Simulation summary

bare TiN(100), ordered monolayer of the alcohol C4H10O (R-OH → RO* + ½ H2, R = butyl), 3.74 molecules per nm², 1 per cell by optB88-vdW on rev-vdW-DF2 geometries (remark: not checked against measurements; noisy by about 0.05 eV) → bare-surface work function Φ_0 3.20 eV
amorphous In-Ga-Zn-O (In:Ga:Zn = 3:2:1), In atom (with a share of the trapped electrons; neighbours O at 2.15, 2.24 and 2.32 Å; nearest metal Ga at 2.67 Å; 4.01 Å from the defect) at interstitial H (charge -1; as a hydroxyl; nearest metals Ga at 2.4 Å, In at 2.7 Å, Ga at 2.8 Å, Ga at 3.0 Å and Ga at 3.0 Å) by HSE06 ΔSCF on r²SCAN geometries (remark: not checked against measurements; a learned potential made the glass; metals trap two of the electrons, and in HSE06 such forms are almost never as stable as charge +1; without the cell's charged background, about 0.2 eV higher per unit of positive charge) → In 3d core-level binding energy shift relative to the In average in the defect-free film -0.39 eV
diamond cubic Si (Fd-3m), interstitial Co, charge +1, 2 unpaired electrons by GGA-PBEsol (remark: sensitive to a small gap between the defect's levels) → stretching force constant between cobalt and each of its 4 nearest silicon atoms 2.7 eV/Å², bond-stretching force constant k between Co and its 5th through 10th closest Si atoms 0.5 eV/Å²
amorphous ternary oxide containing indium and zinc in a mole ratio of 5 to 1, In atom (bonded to 5 O; to 6 O without the defect; 2.26 Å from the defect) at an O vacancy with one H 2.8 Å away (charge -1; as H on metal; the missing O was bonded to 3 In; the metals nearest to the vacant site are In at 1.5 Å, In at 1.9 Å, In at 2.3 Å, In at 2.8 Å and In at 3.4 Å) by r2SCAN meta-GGA (remark: such values missed their lab check, which had only other elements; a learned potential made the glass; metals trap two of the electrons, and in HSE06 such forms are almost never as stable as charge +1) → C_Q (e²qQ/h) of ¹¹⁵In -139 MHz, EFG tensor asymmetry 0.64
Ge vacancy with added 2 H near the interface of pseudomorphic Si0.5Ge0.5 on Si(001), Si₀.₅Ge₀.₅ side of interface 1, d = 3.5 Å by r2SCAN meta-GGA (remark: one site in one model; not checked against measurements) → binding energy (positive if bound) relative to 2 separate atoms of interstitial H 8.1 Å into the Si0.5Ge0.5 (Fermi level at mid-gap of Si0.5Ge0.5) 3.95 eV, binding energy (positive if bound) relative to 2 separate atoms of interstitial H 8.1 Å into the Si0.5Ge0.5 (Fermi level at the CBM of Si0.5Ge0.5) 3.33 eV
HfO2 (Pca21), Ti on Hf's site next to interstitial O, charge +1, spin 1/2, about C1 symmetry, nucleus: O with 1 Ti at 2.04 Å and 2 Hf at 2.04 to 2.17 Å, 2.43 Å from the atom with the most spin by DD-PBE0 on HSE06 geometries (remark: this charge is never the stable one; the electron may be partly the host's own; the sign means little, as η is near 1) → ¹⁷O nuclear quadrupole coupling e²Qq/h -1.74 MHz
hydrogenated a-SiC containing 42 atom % H (Si₄₀C₄₄H₆₀ supercell), reaction Si-CH3 + HBr → Si-Br + CH4 of one molecule with one Si-CH3 bond, for cleavage of one typical Si–C bond of length 1.86 Å, Si center bound to 4 C, departing C bound to 3 H and 1 Si, angles at C of 107°, 113° and 114° to the bond by r²SCAN+rVV10 (remark: not checked against measurements; the glass is a bond-switching model) → ΔE(free molecule + empty glass → pre-reaction complex) 0.09 eV
clean monoclinic ZrO₂(001) surface, etch step CH3F(g) → CH3 (on 1 O) + F (on 2 Zr) (CH3F breaking its C-F bond), cell area 1.07 nm² by HSE06-D3(BJ)//r²SCAN+rVV10 (remark: the surface is metastable, as it has a lower form) → theoretical electronic gap of the starting thin slab model, counting surface states 5.05 eV, energy of the highest occupied state of the initial slab, referenced to vacuum -8.05 eV, vacuum-referenced lowest unoccupied eigenvalue of the slab prior to the step -3.00 eV, theoretical band gap of the thin slab at the transition state, including surface states 3.26 eV, theoretical band gap of the thin slab with adsorbed products, including surface states 5.05 eV